DFT results

Task: estimate the DFT-r2SCAN result for tetragonal GaIn2Ru2 (space group P4/mbm).
Answer: Ru 4d electron count per atom (filled states) 7.5, Ru 4d-band center vs. EF (occupied states) -2.11 eV, In 5s electron count per atom (filled states) 1.0, In 5s-band center vs. EF (occupied states) -6.20 eV, In 5p electron count per atom (filled states) 1.9 and In 5p-band center vs. EF (occupied states) -3.84 eV

Task: estimate the r²SCAN+U result for Sr2CoZrO6 (space group Fm-3m).
Answer: energy above hull (E_hull) 33 meV/atom and ρ_calc 5.76 g/cc

Q: What does r²SCAN+rVV10 give for trigonal BrCl3H2Sc2 (space group P3m1)?
A: The calculated electronic band gap is 3.2 eV.

Q: What does DFT-r2SCAN give for SrAu9Bi2 (space group R-3m)?
A: The imaginary part of the interband dielectric function at 0.5 eV is 73, the imaginary part of the interband dielectric function at 0.75 eV is 50, the imaginary part of the interband dielectric function at 1 eV is 43, the imaginary part of the interband dielectric function at 1.25 eV is 27, the imaginary part of the interband dielectric function at 1.5 eV is 24 and the imaginary part of the interband dielectric function at 2 eV is 20.